Calculated properties

GaAlP2 (R-3m) | GFN1-xTB (tight binding) (remark: without LO-TO splitting) | top optical phonon 433 cm-1
CrFe$_4$Pt (F$\bar{4}$3m, No. 216) | PET-OMat-S (machine-learned potential) | longitudinal speed of sound in a polycrystal 5.067 km/s | transverse speed of sound in a polycrystal 2.963 km/s | elastic Debye temperature 421.8 K
WMoN (P4/nmm) | optB86b-vdW | volume 11.9 Å³/atom
Ag2SnSe2Te (Cmc21) | DFT (LDA) | volume 28.0 Å³/atom
ordered AuMg$_{0.5}$Zn$_{0.5}$ (P4/mmm, No. 123), with the lattice vectors of Au$_2$AgZn | SOGGA (remark: without LO-TO splitting) | top optical phonon 255 cm-1
ScTiP$_2$ (I4$_1$/amd, No. 141) | r2SCAN+SOC | energy of formation -1.44 eV/atom
H$_2$SeCl (P1, No. 1), at p = 8 GPa | rVV10 (remark: without LO-TO splitting) | top optical phonon 2213 cm-1
PbPtWO$_6$ (P312, No. 149) | r2SCAN0+SOC | theoretical smallest direct gap 3.961 eV